DFT results

According to DFT-r2SCAN, an O atom (bonded to 3 In and 1 Ga; to 2 In and 1 Ga without the defect; 2.96 Å from the defect) at interstitial H (charge -1; as H on metal; nearest metals Ga at 1.8 Å, In at 1.9 Å, In at 3.0 Å, In at 3.6 Å and In at 3.7 Å) in amorphous indium-gallium oxide (1:1 In:Ga) (remark: not checked against measurements; a learned potential made the glass; usually not the lowest form at this charge; includes a lasting rearrangement of the glass; without the cell's charged background, about 0.2 eV higher per unit of positive charge; with the core hole its sign may differ) has an initial-state contribution to the O 1s binding energy shift from the average over O atoms in the defect-free film of -0.12 eV and an initial-state ΔBE(O 1s) vs. the same atom without the defect of 0.01 eV. At the DFT-r2SCAN level, an O atom (bonded to 1 Ga and 2 Zn; 3.61 Å from the defect) at an O vacancy holding one H (charge -1; as H on metal; the missing O was bonded to 4 In; nearest metals In at 1.7 Å, In at 1.8 Å, In at 2.2 Å, In at 2.4 Å and Zn at 3.2 Å) in amorphous 5:1:3 indium-gallium-zinc oxide (remark: not checked against measurements; a learned potential made the glass; it may ionize in a larger cell; metals trap two of the electrons, and in HSE06 such forms are almost never as stable as charge +1; without the cell's charged background, about 0.2 eV higher per unit of positive charge; with the core hole its sign may differ) shows an initial-state contribution to the O 1s binding energy shift from the average over O atoms in the defect-free film of 0.01 eV and an initial-state ΔBE(O 1s) vs. the same atom without the defect of 0.02 eV. At the DFT-r2SCAN level, an O atom (bonded to 1 In and 3 Zn; 3.11 Å from the defect) at an O vacancy holding one H (charge +1; as H on metal; the missing O was bonded to 1 In and 3 Zn; nearest metals Zn at 2.0 Å, In at 2.2 Å, Zn at 2.3 Å, In at 3.0 Å and Zn at 3.1 Å) in amorphous indium-zinc oxide (1:1 In:Zn) (remark: not checked against measurements; a learned potential made the glass; includes a lasting rearrangement of the glass; without the cell's charged background, about 0.2 eV higher per unit of positive charge; with the core hole its sign may differ) shows an initial-state contribution to the O 1s binding energy shift from the average over O atoms in the defect-free film of 0.24 eV and an initial-state ΔBE(O 1s) vs. the same atom without the defect of 0.06 eV. According to DFT-r2SCAN, an O atom (neighbours Ga at 1.84 Å (which has 4 O), Zn at 1.93 Å (4 O), Zn at 1.96 Å (4 O)) in amorphous 1:2:1 indium-gallium-zinc oxide (quenched structure 8, no defects) (remark: not checked against measurements; a learned potential made the glass) has an initial-state contribution to the O 1s binding energy shift from the average over O atoms in the defect-free film of 0.08 eV. At the DFT-r2SCAN level, an O atom (of a hydroxyl; neighbours Ga at 1.92 Å (which has 4 O), In at 2.13 Å (6 O); H at 0.976 Å; 0.98 Å from the defect) at interstitial H (charge +1; as a hydroxyl; nearest metals Ga at 2.5 Å, In at 2.6 Å, Ga at 2.7 Å, Ga at 2.8 Å and In at 3.2 Å) in amorphous indium-gallium oxide (1:2 In:Ga) (remark: not checked against measurements; a learned potential made the glass; without the cell's charged background, about 0.2 eV higher per unit of positive charge; with the core hole its sign may differ) shows an initial-state contribution to the O 1s binding energy shift from the average over O atoms in the defect-free film of 1.10 eV and an initial-state ΔBE(O 1s) vs. the same atom without the defect of 1.35 eV. At the DFT-r2SCAN level, an O atom (neighbours In at 2.16 Å (which has 6 O), In at 2.16 Å (6 O), In at 2.18 Å (6 O), In at 2.19 Å (5 O); 3.65 Å from the defect) at an O vacancy (charge +2; the missing O was bonded to 2 In and 1 Ga; nearest metals Ga at 2.1 Å, In at 2.4 Å, In at 2.4 Å, Zn at 2.9 Å and In at 3.5 Å) in amorphous 10:1:1 indium-gallium-zinc oxide (remark: not checked against measurements; a learned potential made the glass; without the cell's charged background, about 0.2 eV higher per unit of positive charge; with the core hole its sign may differ) shows an initial-state contribution to the O 1s binding energy shift from the average over O atoms in the defect-free film of -0.22 eV and an initial-state ΔBE(O 1s) vs. the same atom without the defect of -0.56 eV. At the DFT-r2SCAN level, an O atom (bonded to 2 Ga and 1 Zn; 3.72 Å from the defect) at an O vacancy holding two H (charge 0; as two H on metals; the missing O was bonded to 2 Ga and 1 Zn; nearest metals Ga at 1.7 Å, Ga at 1.9 Å, Zn at 2.0 Å, Zn at 3.0 Å and Ga at 3.1 Å) in amorphous gallium-zinc oxide (2:1 Ga:Zn) (remark: not checked against measurements; a learned potential made the glass; with the core hole its sign may differ) shows an initial-state contribution to the O 1s binding energy shift from the average over O atoms in the defect-free film of 0.10 eV and an initial-state ΔBE(O 1s) vs. the same atom without the defect of -0.01 eV. At the DFT-r2SCAN level, an O atom (bonded to 1 In and 2 Zn; 2.97 Å from the defect) at an O vacancy with one H 2.2 Å away (charge -1; as H on metal; the missing O was bonded to 1 In, 1 Ga and 1 Zn; the metals nearest to the vacant site are In at 1.6 Å, Ga at 1.7 Å, Zn at 2.5 Å, Zn at 2.7 Å and Ga at 3.7 Å) in amorphous InGaZnO4 (a-InGaZnO4) (remark: not checked against measurements; a learned potential made the glass; metals trap two of the electrons, and in HSE06 such forms are almost never as stable as charge +1; without the cell's charged background, about 0.2 eV higher per unit of positive charge; with the core hole its sign may differ) shows an initial-state contribution to the O 1s binding energy shift from the average over O atoms in the defect-free film of -0.35 eV and an initial-state ΔBE(O 1s) vs. the same atom without the defect of -0.04 eV. At the DFT-r2SCAN level, an O atom (bonded to 2 In and 2 Zn; 3.68 Å from the defect) at interstitial H (charge -1; as a hydroxyl; nearest metals Zn at 2.5 Å, Zn at 2.6 Å, Zn at 2.6 Å, In at 2.7 Å and In at 2.7 Å) in amorphous indium-zinc oxide (1:2 In:Zn) (remark: not checked against measurements; a learned potential made the glass; it may ionize in a larger cell; metals trap two of the electrons, and in HSE06 such forms are almost never as stable as charge +1; includes a lasting rearrangement of the glass; without the cell's charged background, about 0.2 eV higher per unit of positive charge; with the core hole its sign may differ) shows an initial-state contribution to the O 1s binding energy shift from the average over O atoms in the defect-free film of 0.02 eV and an initial-state ΔBE(O 1s) vs. the same atom without the defect of -0.02 eV. According to DFT-r2SCAN, an O atom (bonded to 1 In, 2 Ga and 1 Zn; 2.57 Å from the defect) at an O vacancy holding two H (charge +2; as one H on metal and a hydroxyl; the missing O was bonded to 2 In and 1 Zn; nearest metals In at 1.8 Å, Zn at 2.5 Å, Zn at 2.7 Å, In at 2.8 Å and Zn at 3.2 Å) in amorphous 2:1:2 indium-gallium-zinc oxide (remark: not checked against measurements; a learned potential made the glass; the structure isn't a minimum in HSE06; includes a lasting rearrangement of the glass; without the cell's charged background, about 0.2 eV higher per unit of positive charge; with the core hole its sign may differ) has an initial-state contribution to the O 1s binding energy shift from the average over O atoms in the defect-free film of 0.65 eV and an initial-state ΔBE(O 1s) vs. the same atom without the defect of 0.11 eV. At the DFT-r2SCAN level, an O atom (bonded to 3 Ga and 1 Zn; to 2 Ga and 1 Zn without the defect; 2.32 Å from the defect) at an O vacancy holding one H (charge -1; as H on metal; the missing O was bonded to 3 Ga; nearest metals Ga at 1.8 Å, Ga at 1.8 Å, Ga at 2.5 Å, Ga at 3.4 Å and Ga at 3.7 Å) in amorphous gallium-zinc oxide (5:1 Ga:Zn) (remark: not checked against measurements; a learned potential made the glass; metals trap two of the electrons; without the cell's charged background, about 0.2 eV higher per unit of positive charge; with the core hole its sign may differ) shows an initial-state contribution to the O 1s binding energy shift from the average over O atoms in the defect-free film of 0.00 eV and an initial-state ΔBE(O 1s) vs. the same atom without the defect of 0.43 eV. According to DFT-r2SCAN, an O atom (bonded to 1 In and 2 Ga; 2.73 Å from the defect) at an O vacancy holding one H (charge -1; as H on metal; the missing O was bonded to 1 In and 2 Ga; nearest metals In at 1.7 Å, Ga at 1.9 Å, Ga at 2.4 Å, In at 3.2 Å and Ga at 3.4 Å) in amorphous indium-gallium oxide (2:1 In:Ga) (remark: not checked against measurements; a learned potential made the glass; it may ionize in a larger cell; metals trap two of the electrons, and in HSE06 such forms are almost never as stable as charge +1; without the cell's charged background, about 0.2 eV higher per unit of positive charge; with the core hole its sign may differ) has an initial-state contribution to the O 1s binding energy shift from the average over O atoms in the defect-free film of -0.54 eV and an initial-state ΔBE(O 1s) vs. the same atom without the defect of 0.12 eV. According to DFT-r2SCAN, an O atom (bonded to 3 Ga; 3.41 Å from the defect) at an O vacancy (charge +2; the missing O was bonded to 4 Ga; nearest metals Ga at 2.1 Å, Ga at 2.1 Å, Ga at 2.3 Å, Ga at 2.4 Å and Ga at 3.1 Å) in amorphous Ga2O3 (a-Ga2O3) (remark: not checked against measurements; a learned potential made the glass; without the cell's charged background, about 0.2 eV higher per unit of positive charge; with the core hole its sign may differ) has an initial-state contribution to the O 1s binding energy shift from the average over O atoms in the defect-free film of 0.52 eV and an initial-state ΔBE(O 1s) vs. the same atom without the defect of 0.13 eV. At the DFT-r2SCAN level, an O atom (bonded to 3 In and 1 Zn; 2.40 Å from the defect) at interstitial H (charge -1; as H on metal; nearest metals In at 1.9 Å, In at 1.9 Å, In at 2.3 Å, In at 3.0 Å and Zn at 3.6 Å) in amorphous indium-zinc oxide (5:1 In:Zn) (remark: not checked against measurements; a learned potential made the glass; usually not the lowest form at this charge; without the cell's charged background, about 0.2 eV higher per unit of positive charge; with the core hole its sign may differ) shows an initial-state contribution to the O 1s binding energy shift from the average over O atoms in the defect-free film of 0.32 eV and an initial-state ΔBE(O 1s) vs. the same atom without the defect of -0.27 eV. At the DFT-r2SCAN level, an O atom (neighbours Zn at 1.90 Å (which has 2 O), Zn at 1.96 Å (4 O), Zn at 2.03 Å (5 O), Zn at 2.08 Å (4 O); 2.83 Å from the defect) at an O vacancy (charge 0; the missing O was bonded to 1 In and 2 Zn; nearest metals Zn at 1.2 Å, In at 1.8 Å, Zn at 2.5 Å, Zn at 3.3 Å and Zn at 3.3 Å) in amorphous 2:1:3 indium-gallium-zinc oxide (remark: not checked against measurements; a learned potential made the glass; with the core hole its sign may differ) shows an initial-state contribution to the O 1s binding energy shift from the average over O atoms in the defect-free film of 0.38 eV and an initial-state ΔBE(O 1s) vs. the same atom without the defect of 0.51 eV. At the DFT-r2SCAN level, an O atom (bonded to 4 In; 3.44 Å from the defect) at an O vacancy (charge 0; the missing O was bonded to 3 In and 1 Ga; nearest metals In at 1.8 Å, In at 2.0 Å, Ga at 2.1 Å, In at 2.7 Å and Ga at 3.7 Å) in amorphous indium-gallium oxide (3:1 In:Ga) (remark: not checked against measurements; a learned potential made the glass; it may ionize in a larger cell; with the core hole its sign may differ) shows an initial-state contribution to the O 1s binding energy shift from the average over O atoms in the defect-free film of 0.08 eV and an initial-state ΔBE(O 1s) vs. the same atom without the defect of -0.06 eV. According to DFT-r2SCAN, an O atom (bonded to 1 In and 2 Ga; to 1 In, 1 Ga and 1 Zn without the defect; 3.06 Å from the defect) at interstitial H (charge -1; as a hydroxyl; nearest metals Zn at 2.4 Å, Zn at 2.4 Å, Zn at 2.5 Å, Zn at 2.8 Å and In at 2.9 Å) in amorphous In-Ga-Zn oxide (In:Ga:Zn = 1:1:2) (remark: not checked against measurements; a learned potential made the glass; it may ionize in a larger cell; metals trap two of the electrons, and in HSE06 such forms are almost never as stable as charge +1; includes a lasting rearrangement of the glass; without the cell's charged background, about 0.2 eV higher per unit of positive charge; with the core hole its sign may differ) has an initial-state contribution to the O 1s binding energy shift from the average over O atoms in the defect-free film of -0.37 eV and an initial-state ΔBE(O 1s) vs. the same atom without the defect of -0.28 eV. At the DFT-r2SCAN level, an O atom (bonded to 3 In and 1 Zn; 3.86 Å from the defect) at an O vacancy with one H 3.8 Å away (charge -1; as H on metal; the missing O was bonded to 3 In and 1 Zn; the metals nearest to the vacant site are Zn at 1.8 Å, In at 1.8 Å, In at 2.2 Å, Zn at 2.9 Å and In at 3.2 Å) in amorphous indium-zinc oxide (2:1 In:Zn) (remark: not checked against measurements; a learned potential made the glass; it may ionize in a larger cell; metals trap two of the electrons, and in HSE06 such forms are almost never as stable as charge +1; without the cell's charged background, about 0.2 eV higher per unit of positive charge; with the core hole its sign may differ) shows an initial-state contribution to the O 1s binding energy shift from the average over O atoms in the defect-free film of 0.43 eV and an initial-state ΔBE(O 1s) vs. the same atom without the defect of 0.09 eV. At the DFT-r2SCAN level, an O atom (bonded to 1 In and 2 Ga; 3.60 Å from the defect) at interstitial H (charge +1; as a hydroxyl; nearest metals Ga at 2.4 Å, Ga at 2.5 Å, In at 2.7 Å, Ga at 2.9 Å and Ga at 3.0 Å) in amorphous In-Ga-Zn oxide (In:Ga:Zn = 2:3:1) (remark: not checked against measurements; a learned potential made the glass; without the cell's charged background, about 0.2 eV higher per unit of positive charge; with the core hole its sign may differ) shows an initial-state contribution to the O 1s binding energy shift from the average over O atoms in the defect-free film of -0.37 eV and an initial-state ΔBE(O 1s) vs. the same atom without the defect of 0.16 eV. According to DFT-r2SCAN, an O atom (bonded to 3 In and 1 Ga; 3.14 Å from the defect) at an O vacancy holding one H (charge +1; as H on metal; the missing O was bonded to 2 In and 1 Ga; nearest metals Ga at 1.7 Å, In at 2.4 Å, In at 2.6 Å, In at 3.3 Å and In at 3.6 Å) in amorphous 4:1:1 indium-gallium-zinc oxide (remark: not checked against measurements; a learned potential made the glass; without the cell's charged background, about 0.2 eV higher per unit of positive charge; with the core hole its sign may differ) has an initial-state contribution to the O 1s binding energy shift from the average over O atoms in the defect-free film of 0.44 eV and an initial-state ΔBE(O 1s) vs. the same atom without the defect of 0.19 eV. At the DFT-r2SCAN level, an O atom (bonded to 1 Ga and 2 Zn; to 1 Ga and 3 Zn without the defect; 1.77 Å from the defect) at an O vacancy (charge +2; the missing O was bonded to 1 Ga and 2 Zn; nearest metals Ga at 1.8 Å, Zn at 2.1 Å, Zn at 2.5 Å, Zn at 3.2 Å and Zn at 3.6 Å) in amorphous gallium-zinc oxide (1:5 Ga:Zn) (remark: not checked against measurements; a learned potential made the glass; without the cell's charged background, about 0.2 eV higher per unit of positive charge; with the core hole its sign may differ) shows an initial-state contribution to the O 1s binding energy shift from the average over O atoms in the defect-free film of 0.33 eV and an initial-state ΔBE(O 1s) vs. the same atom without the defect of 0.07 eV. At the DFT-r2SCAN level, an O atom (bonded to 2 Ga and 1 Zn; to 1 In, 2 Ga and 1 Zn without the defect; 1.93 Å from the defect) at an O vacancy (charge +2; the missing O was bonded to 1 In and 3 Ga; nearest metals Ga at 2.1 Å, Ga at 2.2 Å, Ga at 2.3 Å, In at 2.5 Å and Ga at 3.1 Å) in amorphous In-Ga-Zn oxide (In:Ga:Zn = 1:4:1) (remark: not checked against measurements; a learned potential made the glass; includes a lasting rearrangement of the glass; without the cell's charged background, about 0.2 eV higher per unit of positive charge; with the core hole its sign may differ) shows an initial-state contribution to the O 1s binding energy shift from the average over O atoms in the defect-free film of 0.34 eV and an initial-state ΔBE(O 1s) vs. the same atom without the defect of 0.41 eV. According to DFT-r2SCAN, an O atom (bonded to 1 In, 1 Ga and 1 Zn; 3.94 Å from the defect) at an O vacancy holding one H (charge +1; as H on metal; the missing O was bonded to 3 In; nearest metals In at 2.1 Å, In at 2.3 Å, In at 2.5 Å, Zn at 3.4 Å and In at 3.5 Å) in amorphous 5:1:6 indium-gallium-zinc oxide (remark: not checked against measurements; a learned potential made the glass; without the cell's charged background, about 0.2 eV higher per unit of positive charge; with the core hole its sign may differ) has an initial-state contribution to the O 1s binding energy shift from the average over O atoms in the defect-free film of 0.32 eV and an initial-state ΔBE(O 1s) vs. the same atom without the defect of 0.11 eV. At the DFT-r2SCAN level, an O atom (bonded to 2 In, 1 Ga and 1 Zn; 3.88 Å from the defect) at an O vacancy holding two H (charge +2; as one H on metal and a hydroxyl; the missing O was bonded to 2 In, 1 Ga and 1 Zn; nearest metals Zn at 1.8 Å, Ga at 1.9 Å, In at 2.8 Å, In at 2.8 Å and In at 3.2 Å) in amorphous 3:2:1 indium-gallium-zinc oxide (remark: not checked against measurements; a learned potential made the glass; without the cell's charged background, about 0.2 eV higher per unit of positive charge; with the core hole its sign may differ) shows an initial-state contribution to the O 1s binding energy shift from the average over O atoms in the defect-free film of 0.28 eV and an initial-state ΔBE(O 1s) vs. the same atom without the defect of 0.29 eV.